Simulation summary

We ran LDA on Ga₂Te₅ (#87) (+1.5% strain applied along the [100] axis) (remark: without LO-TO splitting) and found that its top zone-centre optical mode is 232 cm^-1. We ran PET-OMat-S (machine-learned potential) on LuBi2O4Cl (P4/mmm) (on the lattice of SmBi2O4Cl) (remark: without LO-TO splitting) and found that its top zone-centre optical mode is 515 cm^-1.